DFT results

CaZrAsPO<sub>8</sub> [Cm] by DFT-r2SCAN => elastic Debye temperature 437.0 K
Pd<sub>5</sub>Zn [C2/m] by DFT-r2SCAN => elastic Debye temperature 281.8 K
SrLiBiTe<sub>3</sub> [P2<sub>1</sub>/m] by MACE-MPA-0 (machine-learned potential) => elastic Debye temperature 168.1 K
CaAg<sub>2</sub>S<sub>2</sub> [P-3m1] by DFT-PBEsol => elastic Debye temperature 292.4 K
Ti<sub>3</sub>GeC [Cmcm] by DFT-PBEsol => elastic Debye temperature 603.6 K
Tl<sub>2</sub>CdSe<sub>2</sub> [Pbam] by DFT-PBEsol => elastic Debye temperature 106.3 K
LaY5C3Se3 [Cm] by DFT-r2SCAN => elastic Debye temperature 405.4 K
K2Rh2SeS3 [Cm] by DFT-HSE06 => elastic Debye temperature 346.9 K